{"formula": "Ca2CmTaO6", "sg": "Pc, monoclinic", "xc": "r2SCAN shifted to the HSE06 gap", "onset of direct absorption at 1 per μm [eV]": 5.73, "theoretical onset above band gap [eV]": 0.32, "onset of direct absorption at 10 per μm [eV]": 5.81, "direct absorption at 589 nm [per μm]": 0.00, "efficiency of an ideal solar cell 0.5 μm thick by direct absorption [%]": 0.0}
{"formula": "Li3AgSe2", "sg": "Ibam", "xc": "r2SCAN shifted to the HSE06 gap", "onset of direct absorption at 1 per μm [eV]": 3.58, "theoretical onset above band gap [eV]": 0.44, "onset of direct absorption at 10 per μm [eV]": 3.95, "direct absorption at 589 nm [per μm]": 0.00, "efficiency of an ideal solar cell 0.5 μm thick by direct absorption [%]": 1.3}
{"formula": "C9H8O2S", "sg": "P21, monoclinic", "xc": "r2SCAN+rVV10 shifted to the HSE06 gap", "onset of direct absorption at 1 per μm [eV]": 4.35, "theoretical onset above band gap [eV]": 0.07, "onset of direct absorption at 10 per μm [eV]": 4.45, "direct absorption at 589 nm [per μm]": 0.00, "efficiency of an ideal solar cell 0.5 μm thick by direct absorption [%]": 0.0}
{"formula": "BaZnMnF6", "sg": "P312", "xc": "r2SCAN+U shifted to the HSE06 gap", "onset of direct absorption at 1 per μm [eV]": 6.74, "theoretical onset above band gap [eV]": 1.99, "onset of direct absorption at 10 per μm [eV]": 8.63, "direct absorption at 589 nm [per μm]": 0.00, "efficiency of an ideal solar cell 0.5 μm thick by direct absorption [%]": 0.0}
{"formula": "RbPuO3(SeO3)", "sg": "P1", "xc": "r2SCAN shifted to the HSE06 gap", "onset of direct absorption at 1 per μm [eV]": 2.98, "theoretical onset above band gap [eV]": 0.01, "onset of direct absorption at 10 per μm [eV]": 3.19, "direct absorption at 589 nm [per μm]": 0.00, "efficiency of an ideal solar cell 0.5 μm thick by direct absorption [%]": 4.7}
{"formula": "WSrBa2O6", "sg": "C2/m, monoclinic", "xc": "r2SCAN shifted to the HSE06 gap", "onset of direct absorption at 1 per μm [eV]": 4.79, "theoretical onset above band gap [eV]": 0.47, "onset of direct absorption at 10 per μm [eV]": 4.98, "direct absorption at 589 nm [per μm]": 0.00, "efficiency of an ideal solar cell 0.5 μm thick by direct absorption [%]": 0.0}
{"formula": "MgLiNa2H5", "sg": "Cmc21, orthorhombic", "xc": "r2SCAN shifted to the HSE06 gap", "onset of direct absorption at 1 per μm [eV]": 3.83, "theoretical onset above band gap [eV]": 0.08, "onset of direct absorption at 10 per μm [eV]": 5.13, "direct absorption at 589 nm [per μm]": 0.00, "efficiency of an ideal solar cell 0.5 μm thick by direct absorption [%]": 0.2}
{"formula": "PdRb4P2S8", "sg": "P-1, triclinic", "xc": "r2SCAN+rVV10 shifted to the HSE06 gap", "onset of direct absorption at 1 per μm [eV]": 3.00, "theoretical onset above band gap [eV]": 0.15, "onset of direct absorption at 10 per μm [eV]": 3.97, "direct absorption at 589 nm [per μm]": 0.00, "efficiency of an ideal solar cell 0.5 μm thick by direct absorption [%]": 3.9}
{"formula": "Ge2PoO6", "sg": "P-31m, trigonal", "xc": "r2SCAN shifted to the HSE06 gap", "onset of direct absorption at 1 per μm [eV]": 4.16, "theoretical onset above band gap [eV]": 0.16, "onset of direct absorption at 10 per μm [eV]": 4.42, "direct absorption at 589 nm [per μm]": 0.00, "efficiency of an ideal solar cell 0.5 μm thick by direct absorption [%]": 0.0}
{"formula": "CaMg30MnO32", "sg": "P4/mmm", "xc": "r2SCAN+U shifted to the HSE06 gap", "onset of direct absorption at 1 per μm [eV]": 6.30, "theoretical onset above band gap [eV]": 1.94, "onset of direct absorption at 10 per μm [eV]": 6.83, "direct absorption at 589 nm [per μm]": 0.00, "efficiency of an ideal solar cell 0.5 μm thick by direct absorption [%]": 0.0}
{"formula": "GaCa2SbO6", "sg": "P21/c, monoclinic", "xc": "r2SCAN shifted to the HSE06 gap", "onset of direct absorption at 1 per μm [eV]": 4.63, "theoretical onset above band gap [eV]": 0.35, "onset of direct absorption at 10 per μm [eV]": 5.02, "direct absorption at 589 nm [per μm]": 0.00, "efficiency of an ideal solar cell 0.5 μm thick by direct absorption [%]": 0.0}
{"formula": "C5H4MgN2O5", "sg": "P21, monoclinic", "xc": "r2SCAN+rVV10 shifted to the HSE06 gap", "onset of direct absorption at 1 per μm [eV]": 4.68, "theoretical onset above band gap [eV]": 0.06, "onset of direct absorption at 10 per μm [eV]": 4.69, "direct absorption at 589 nm [per μm]": 0.00, "efficiency of an ideal solar cell 0.5 μm thick by direct absorption [%]": 0.0}
{"formula": "tetragonal LaOCl", "sg": "P4/nmm", "xc": "r2SCAN shifted to the HSE06 gap", "onset of direct absorption at 1 per μm [eV]": 6.46, "theoretical onset above band gap [eV]": 0.76, "onset of direct absorption at 10 per μm [eV]": 6.73, "direct absorption at 589 nm [per μm]": 0.00, "efficiency of an ideal solar cell 0.5 μm thick by direct absorption [%]": 0.0}
{"formula": "Be4K10O9", "sg": "P-1, triclinic", "xc": "r2SCAN shifted to the HSE06 gap", "onset of direct absorption at 1 per μm [eV]": 4.60, "theoretical onset above band gap [eV]": 0.54, "onset of direct absorption at 10 per μm [eV]": 5.98, "direct absorption at 589 nm [per μm]": 0.00, "efficiency of an ideal solar cell 0.5 μm thick by direct absorption [%]": 0.0}
{"formula": "V4CaO9", "sg": "P4/n, tetragonal", "xc": "r2SCAN+U shifted to the HSE06 gap", "onset of direct absorption at 1 per μm [eV]": 4.11, "theoretical onset above band gap [eV]": 0.13, "onset of direct absorption at 10 per μm [eV]": 5.59, "direct absorption at 589 nm [per μm]": 0.00, "efficiency of an ideal solar cell 0.5 μm thick by direct absorption [%]": 0.0}
{"formula": "BeErRbF6", "sg": "P21/m, monoclinic", "xc": "r2SCAN shifted to the HSE06 gap", "remark": "4f levels left out", "onset of direct absorption at 1 per μm [eV]": 10.09, "theoretical onset above band gap [eV]": 0.20, "onset of direct absorption at 10 per μm [eV]": 10.88, "direct absorption at 589 nm [per μm]": 0.00, "efficiency of an ideal solar cell 0.5 μm thick by direct absorption [%]": 0.0}
{"formula": "TlSbCl6", "sg": "C2/c", "xc": "r2SCAN+rVV10 shifted to the HSE06 gap", "onset of direct absorption at 1 per μm [eV]": 3.51, "theoretical onset above band gap [eV]": 0.10, "onset of direct absorption at 10 per μm [eV]": 3.73, "direct absorption at 589 nm [per μm]": 0.00, "efficiency of an ideal solar cell 0.5 μm thick by direct absorption [%]": 1.2}
{"formula": "Be3Fr2S4", "sg": "Ibam, orthorhombic", "xc": "r2SCAN shifted to the HSE06 gap", "onset of direct absorption at 1 per μm [eV]": 4.60, "theoretical onset above band gap [eV]": 0.70, "onset of direct absorption at 10 per μm [eV]": 5.56, "direct absorption at 589 nm [per μm]": 0.00, "efficiency of an ideal solar cell 0.5 μm thick by direct absorption [%]": 0.0}
{"formula": "C8H16N2O6Zn", "sg": "P21/c, monoclinic", "xc": "r2SCAN+rVV10 shifted to the HSE06 gap", "onset of direct absorption at 1 per μm [eV]": 6.13, "theoretical onset above band gap [eV]": 0.16, "onset of direct absorption at 10 per μm [eV]": 7.56, "direct absorption at 589 nm [per μm]": 0.00, "efficiency of an ideal solar cell 0.5 μm thick by direct absorption [%]": 0.0}
{"formula": "C3H6ClN3O4", "sg": "Cmc21, orthorhombic", "xc": "r2SCAN+rVV10 shifted to the HSE06 gap", "onset of direct absorption at 1 per μm [eV]": 3.88, "theoretical onset above band gap [eV]": 0.15, "onset of direct absorption at 10 per μm [eV]": 5.49, "direct absorption at 589 nm [per μm]": 0.00, "efficiency of an ideal solar cell 0.5 μm thick by direct absorption [%]": 0.1}
{"formula": "NiCeCl6", "sg": "P-31m, trigonal", "xc": "r2SCAN+U+rVV10 shifted to the HSE06 gap", "onset of direct absorption at 1 per μm [eV]": 3.01, "theoretical onset above band gap [eV]": 0.14, "onset of direct absorption at 10 per μm [eV]": 3.13, "direct absorption at 589 nm [per μm]": 0.00, "efficiency of an ideal solar cell 0.5 μm thick by direct absorption [%]": 4.5}
{"formula": "AlPbKCl6", "sg": "P312, trigonal", "xc": "r2SCAN+rVV10 shifted to the HSE06 gap", "onset of direct absorption at 1 per μm [eV]": 5.08, "theoretical onset above band gap [eV]": 0.12, "onset of direct absorption at 10 per μm [eV]": 5.30, "direct absorption at 589 nm [per μm]": 0.00, "efficiency of an ideal solar cell 0.5 μm thick by direct absorption [%]": 0.0}
{"formula": "Cs6OS2", "sg": "P21/c, monoclinic", "xc": "r2SCAN+rVV10 shifted to the HSE06 gap", "onset of direct absorption at 1 per μm [eV]": 3.41, "theoretical onset above band gap [eV]": 0.48, "onset of direct absorption at 10 per μm [eV]": 3.62, "direct absorption at 589 nm [per μm]": 0.00, "efficiency of an ideal solar cell 0.5 μm thick by direct absorption [%]": 2.4}
{"formula": "Ca2GaNbO6", "sg": "P21/c", "xc": "r2SCAN shifted to the HSE06 gap", "onset of direct absorption at 1 per μm [eV]": 5.52, "theoretical onset above band gap [eV]": 0.16, "onset of direct absorption at 10 per μm [eV]": 5.59, "direct absorption at 589 nm [per μm]": 0.00, "efficiency of an ideal solar cell 0.5 μm thick by direct absorption [%]": 0.0}